Computed values

[hybrid DFT (HSE06)] CaBaSe₂ (R3̄m, rhombohedral): calculated band gap = 2.7 eV